{"formula": "trigonal CdS4Se2Zn5", "sg": "No. 156", "xc": "MS0", "remark": "doubtful: the cell isn't fully relaxed", "heat of formation [eV per atom]": -0.74}
{"formula": "Ba3Al2", "sg": "P-3m1", "xc": "DFT-PBEsol", "theoretical E_gap [eV]": 0.00}
{"formula": "LiTlZrF6", "sg": "P312", "case": "-3% biaxial strain in the (0001) plane", "xc": "DFT-r2SCAN", "unit cell dimension a [Å]": 5.252, "c-axis lattice parameter [Å]": 6.242, "crystallographic density D_x [g/cm³]": 4.639, "mean nearest-neighbour (NN) spacing [Å]": 2.089, "distance from fluorine to the closest atom in its first coordination shell [Å]": 1.999, "longest F bond length in the first coordination shell [Å]": 2.012}
{"formula": "tetragonal Ba4Ge4Mg3Zn", "sg": "No. 121", "xc": "DFT-PBEsol", "heat of formation [eV per atom]": -0.55}
{"formula": "tetragonal Cu2La2NSb2", "sg": "No. 139", "xc": "DFT-r2SCAN", "crystallographic density D_x [g/cm³]": 6.888, "mean nearest-neighbour (NN) spacing [Å]": 2.474, "unit cell dimension a [Å]": 4.530, "c-axis lattice parameter [Å]": 15.57, "average Cu-site bond length (2 nearest neighbors) [Å]": 2.265}
{"formula": "rhombohedral O2SnV", "sg": "No. 166", "xc": "DFT-r2SCAN", "min. optical phonon freq. at Γ (imag. as negative) [cm^-1]": 61.91}
{"formula": "MgPb4SSe4", "sg": "R3m", "xc": "DFT-HSE06", "conduction-band effective mass [m_e]": 0.67}
{"formula": "trigonal AuCuPdSn2", "sg": "No. 156", "xc": "DFT-PBEsol", "B_0 [GPa]": 110}